compound & space group & case & functional & result \\
\hline
monoclinic HfO2 & P21/c & +2% biaxial strain in the (010) plane & r²SCAN & energy relative to the unstrained structure 8.058 meV atom⁻¹; half-trace of the in-plane stress tensor (compression negative) 6.169 GPa \\
vacancy-ordered double perovskite rubidium hexachlorostannate(IV) & Fm3̄m & -1% [001] uniaxial strain & r²SCAN+D3(BJ) & energy relative to the unstrained structure 0.149 meV atom⁻¹; uniaxial normal stress (compression negative) -0.156 GPa \\
In₂Ga₂As₃Sb & P3m1 & +1% equibiaxial strain in (0001), other strain components zero & DFT-LDA & energy relative to the unstrained structure 2.255 meV atom⁻¹; half-trace of the in-plane stress tensor (compression negative) 1.336 GPa \\
2H-BaNiO3 & P63/mmc & +1.5% biaxial strain in the (10-10) plane & optB86b-vdW & energy relative to the unstrained structure 3.376 meV atom⁻¹; half-trace of the in-plane stress tensor (compression negative) 3.062 GPa \\
HfTi3Si2C6 & P3m1 & +1.5% biaxial strain in the (0001) plane & r²SCAN & energy relative to the unstrained structure 5.851 meV atom⁻¹; half-trace of the in-plane stress tensor (compression negative) 4.853 GPa \\
CsRb₂BiF₆ & R3 & biaxial ε∥ = -1%, (0001) plane & GGA-PBEsol & energy relative to the unstrained structure 0.630 meV atom⁻¹; half-trace of the in-plane stress tensor (compression negative) -0.428 GPa \\
ScCdNi₄ & F4̄3m & +1% [001] uniaxial strain & MACE-MPA-0 (machine-learned potential) & energy relative to the unstrained structure 0.613 meV atom⁻¹; uniaxial normal stress (compression negative) 1.436 GPa \\
SnSi₇ & P4̄m2 & biaxial ε∥ = -1%, (001) plane & rVV10 & energy relative to the unstrained structure 2.118 meV atom⁻¹; half-trace of the in-plane stress tensor (compression negative) -1.489 GPa \\